{"compound": "CaPbF4", "space_group": "#11", "system": "(010) slab, 3.8 Å film", "method": "HSE06@PBE", "calculated smallest valence-to-conduction band gap at the same k-point [eV]": 6.500}
{"compound": "rock-salt MgO", "system": "(001) slab, 4.2 Å film", "method": "GGA-PBE", "remark": "doubtful: it includes the strain energy of another functional's geometry", "surface energy σ [J/m2]": 0.8, "experimental value": "surface energy 1.15 J/m² ((001) face, extrapolated to 0 K)"}
{"compound": "C40 CrSi2", "space_group": "P6222", "system": "(0001) surface, 10.6 Å film", "method": "MACE-MPA-0 (machine-learned potential)", "surface energy σ [J/m2]": 1.6}
{"compound": "beta-AuSe", "method": "PBE+D3", "N(E) within ~0.4 eV of EF [states/eV per atom]": 0.187}